Calculated properties

According to derived from the RPA on the spins' coupling (on r²SCAN+U's orbitals), double perovskite NiMnIn$_{2}$O$_{6}$ (remark: too small to rank the orders) has a RPA stabilisation of the most favourable antiparallel state with respect to the ferromagnet of -2.1 meV per magnetic atom.